Simulation summary

w-AlN, Y–Y defect pair (YAl–YAl), charge -1, spin 1/2, about Cs symmetry, nucleus: Al with 4 N at 1.87 to 1.90 Å, 5.33 Å from the atom with the most spin; HSE06 (remark: the isotropic part lacks core polarization); ²⁷Al Fermi contact coupling A_iso 30.5 MHz; ²⁷Al anisotropic hyperfine constant b (A∥ = a + 2b) 1.30 MHz
corundum (Al2O3), Ca–Si defect pair (CaAl–SiAl), charge -1, spin 1/2, about C1 symmetry, nucleus: Al with 6 O at 1.83 to 2.02 Å, 3.43 Å from the atom with the most spin; HSE06 (remark: this charge is never the stable one; the isotropic part lacks core polarization); ²⁷Al Fermi contact coupling A_iso 28.6 MHz; ²⁷Al anisotropic hyperfine constant b (A∥ = a + 2b) 1.53 MHz